Computed values

Task: estimate the r²SCAN result for LiPd2CuH [P4/mmm].
Answer: average volume per atom 11.1 Å³ per atom

Q: What does r²SCAN give for BiTiSbO6 [P-31c]?
A: The average volume per atom is 13.1 Å³ per atom.